rev-vdW-DF2 predicts that the Ir(CH₂CHCH₂)(CH₂CCH₂) adsorbate on Ir(111) has a shortest Ir-Ir bond length at the adsorbate/surface interface of 2.51 Å, a nearest surface Ir distance from adsorbate C of 2.02 Å, a longest Ir–C bond in the adsorbed species of 2.20 Å and a length of the longest C-C bond within the adsorbed species of 1.49 Å.